Computed values

GeI<sub>3</sub> in R-3, #148 | HSE06+D3 | D<sub>calc</sub> 4.035 g/cc | mean nearest-neighbor separation 2.500 Å | lattice constant a 7.424 Å | unit cell dimension c 23.45 Å | mean bond length between the Ge site and its 4 nearest neighbours 2.500 Å
lithium cyanide (LiCN) in Pnma, #62 | hybrid DFT (HSE06) | computed E<sub>g</sub> 7.39 eV
CrMoN2 in P4/mmm, at 9 GPa | PBEsol+SOC | computed E<sub>g</sub> 0.00 eV
lithium strontium copper oxide LiSr<sub>2</sub>CuO<sub>4</sub> in P4/mmm, #123 | hybrid DFT (HSE06) | effective mass of electrons 1.12 m_e